First-principles data

| Crystal | Space group | Case | Functional | Remark | Result |
|---|---|---|---|---|---|
| ordered MoS1.5Se0.5 | P21/m | 2D form, 1 monolayer | PET-MAD-S 1.6+D3(BJ) (machine-learned potential) | - | heat of formation -0.91 eV atom⁻¹ |
| 3R-CaSi2 | - | ε_biaxial = -1.2%, strain plane (0001) | DFT-PBE | doubtful | density of electronic states g(E) within roughly 0.4 eV on either side of the Fermi level 0.216 states/eV per atom |